DFT results

Formula, Symmetry, Case, Theory, Remark, Result
elementary step MoOI* + * → MoO* + I* on tetragonal MoSi2(112) with Si termination, -, -, r2SCAN+rVV10//rev-vdW-DF2, the same calculation in rev-vdW-DF2 missed its lab check, activation barrier from the adsorbed reactant 0.54 eV
diamond cubic silicon, -, "Os_i, charge 0, spin 1, about Td symmetry, nucleus: Si with 4 Si at 2.32 to 2.35 Å, 4.78 Å from the atom with the most spin, mean of 4 alike", HSE06 hybrid DFT, the isotropic part lacks core polarization, isotropic ²⁹Si hyperfine coupling a 5.87 MHz; axial ²⁹Si hyperfine coupling b (A∥ = a + 2b) 0.35 MHz
bare rutile SnO2(110), -, "ordered monolayer of the thiol C4H10S (R-SH → RS* + H*, R = butyl, H* on a surface anion), Γ = 2.33 molecules nm⁻², 1/cell", BEEF-vdW on rev-vdW-DF2 geometries, this kind of calculation missed its lab check; sensitive to the slab's thickness; such changes were mostly too negative, "change in work function on coating (the step in the vacuum level, with no band bending) -1.26 eV"
ordered Hf0.5Zr0.5O2, Pc, "Si_Hf, polar orthorhombic phase, Hf and Zr in alternate (001) planes, charge +1, spin 1/2, about C1 symmetry, nucleus: O with 2 Hf at 2.08 to 2.16 Å, 1 Zr at 2.21 Å and 1 O at 2.31 Å, 2.31 Å from the atom with the most spin", HSE06 hybrid DFT, -, net p spin on the atom (in its PAW sphere) 0.226 electrons
V_O near the a-HfO2/a-In2O3 interface, -, "interface 1, depth 6.5 Å into a-In2O3, 4 indium neighbors", r2SCAN meta-GGA, one site in one model; one charge is only metastable; the glass itself may hold the carrier; a lower structure may be missing; the same calculation in HSE06 missed its lab check, transition level above valence band of amorphous In2O3 (+2/0) 1.66 eV
monoclinic zirconium dioxide, P2_1/c, "F_O-N_O pair, lowest-energy configuration for each charge state", HSE06 hybrid DFT, the pair may not be bound; the supercell may bias an open shell's anisotropy; its two charges lie on unlike sites or axes; not checked against measurements, transition level above the valence band top at a hydrostatic volume change of -1.5% (+3/0) 1.640 eV; transition level above the valence band top at a hydrostatic volume change of +1.5% (+3/0) 1.679 eV; transition level above the valence band top at -2% biaxial strain in the (001) plane (+3/0) 1.732 eV; transition level above the valence band top at +2% biaxial strain in the (001) plane (+3/0) 1.661 eV; transition level above the valence band top at -1% strain under uniaxial stress along [100] (+3/0) 1.673 eV; transition level above the valence band top at +1% strain under uniaxial stress along [100] (+3/0) 1.637 eV
WSi2, I4/mmm, "free-standing 0.68 nm thick (110) film, 3 atomic layers, 300 K, current along [1-1-1]", PBEsol on rescaled r2SCAN geometries, not checked against measurements, ballistic conductance per width (Fermi level shifted by -0.2 eV) 9.20 G₀/nm; ballistic conductance per width (Fermi level shifted by -0.1 eV) 8.61 G₀/nm; ballistic conductance per width (Fermi level shifted by +0.1 eV) 5.03 G₀/nm; ballistic conductance per width (Fermi level shifted by +0.2 eV) 3.86 G₀/nm
amorphous Si3N4 with 4.3×10¹⁴ cm⁻² NH2 and 4.3×10¹⁴ cm⁻² NH, -, "reaction N-H* + Hf(MeCp)2Me2 → N-Hf(MeCp)2Me* + CH4 (Hf(MeCp)2Me2 = dimethylbis(methylcyclopentadienyl)hafnium) at a full inhibitor layer of acetylacetone (enol) (bound by Hacac + NH2* → C5H7O2* + NH3; 3.4 per nm²), less one molecule per cell,, 1.16 nm² surface unit cell, gas-phase pressure of 10 Pa", transition-state theory on optB88-vdW//r2SCAN+rVV10, not checked against measurements; a spectator ligand has slipped on or left its metal; its edge-sharing tetrahedra may be unusually reactive; one patch of a glass that a learned potential made; the slab has a lower form; with estimated vibrations, "log10 of the net rate per site in s⁻¹, ignoring competing reactions (150 °C) -19.1; log10 of the net rate per site in s⁻¹, ignoring competing reactions (250 °C) -16.1; log10 of the net rate per site in s⁻¹, ignoring competing reactions (350 °C) -14.0"
Cu2O(100) with 5.6 bridging OH per nm² (a model of copper's native oxide), -, "reaction O-H* + MoCl5 → O-MoCl4* + HCl at a full inhibitor layer of acetylacetone (enol) (bound by Hacac + OH* → C5H7O2* + H2O; 2.8 per nm²), less one molecule per cell,, 1.43 nm² cell, gas at 10 Pa", transition-state theory on HSE06-D3(BJ)//r2SCAN+rVV10, not checked against measurements; an unconfirmed saddle; its electronic state is in doubt; with estimated vibrations, Arrhenius activation energy of the reaction from the adsorbed state (400 °C) 1.17 eV; log10 of the rate constant of the reaction from the adsorbed state in s⁻¹ (400 °C) 4.4; log10 of the reaction probability per collision (400 °C) 0.0
ordered PbZr0.5Ti0.5O3, R3m, "Ru_Pb, at the 3a Wyckoff position with 9 O nearest neighbours, average distance 2.77 Å", r2SCAN meta-GGA, this charge state isn't settled, "distance from the Ru atom to its nearest neighbour, O (charge -2) 2.10 Å; displacement of the Ru atom from the lattice site (charge -2) 1.99 Å"
zinc-blende gallium(III) phosphide, -, "Y_Ga, defect conc. 1E20/cm³, charge 0", HSE06 (partly with r2SCAN force constants) + T-matrix and Boltzmann transport, "the same calculation in r2SCAN missed its lab check; from a small supercell, whose images affect the defect strongly", mean phonon-defect scattering rate from the force-constant change alone (0.5 THz) 0.053 ns⁻¹; mean phonon-defect scattering rate from the force-constant change alone (1 THz) 1.1 ns⁻¹; mean phonon-defect scattering rate from the force-constant change alone (1.5 THz) 11 ns⁻¹; mean phonon-defect scattering rate from the force-constant change alone (2 THz) 200 ns⁻¹; mean phonon-defect scattering rate from the force-constant change alone (3 THz) 80 ns⁻¹
"ZnO:Mg (41.7 cat%), layered hexagonal structure with the layers fixed flat", -, "fully relaxed, single Zn28Mg20O48 SQS", DFT-LDA, not checked against measurements, energy relative to the wurtzite phase 29.6 meV per formula unit
second transition state in the aqueous cleavage of the B-O bond of B(OH)2-OSi(OH)3 (a cluster model of borosilicate glass) by H2F3⁻, -, "3 further explicit waters, etchant at 1 mol/L, associative path; at this point: H transfer", B3LYP-D4/C-PCM, -, B-O distance (bond to the leaving group) 1.570 Å; magnitude of the imaginary frequency 557 cm-1
bare Cu(111), -, "H2 adsorbed on a full inhibitor layer of methanethiol (bound by MeSH → CH3S* + ½ H2; 6.1 per nm²), 1.48 nm² cell", RPBE//r2SCAN+rVV10, r2SCAN+rVV10 missed its lab check on layers' densities and losses, molecular adsorption energy (negative if bound) 0.04 eV
AlN(10-10) fully covered with Al–NH2 and N–H groups (one adsorbate per top-layer Al or N), -, "band of the N-H stretch of weakly hydrogen-bonded NH bonded to three Al (one mode per cell) at the reacting site after the step N-H* + SiMe3(NMe2) → N-SiMe3* + HNMe2, cell area 0.9 nm²", r2SCAN+rVV10, the product may have lower forms; rough for a hydrogen-bonded group, anharmonic wavenumber (Morse estimate) 3219 cm-1
clean (110) surface of RuAl, -, "surface Ru atom (bonded to 6 Al and 4 Ru, and to N of the adsorbate; 0.3 Å above the adsorbate-free surface's top heavy atom; one of 2 alike) beside intact adsorbed ZrCp(NMe2)3, surface coverage 1.00 nm⁻²", RPBE ΔSCF on r2SCAN+rVV10 geometries, "its lab check passed, but had no case like this; its calibration, in a metal, may not carry over", "core-level Ru 3d5/2 binding energy (from the Fermi level, calibrated to one measured line) 278.99 eV"